DFT results

Calculations on L12 TiNi3 [Pm-3m] with EAM (force field) yield a bulk modulus of 141 GPa.